First-principles data

| Crystal | Method | Shortest bond from adsorbate Rh to surface Al [Å] | Shortest bond from adsorbate Rh to surface Rh [Å] | Shortest bond from adsorbate C to surface Rh [Å] | Longest Rh-C bond length within the adsorbate [Å] | Longest C-C bond length within the adsorbate [Å] | C-O bond length within the adsorbate [Å] |
|---|---|---|---|---|---|---|---|
| RhCp(CO) adsorbed on Al/Rh-terminated RhAl(110) | rev-vdW-DF2 | 2.47 | 2.78 | 2.00 | 2.30 | 1.44 | 1.18 |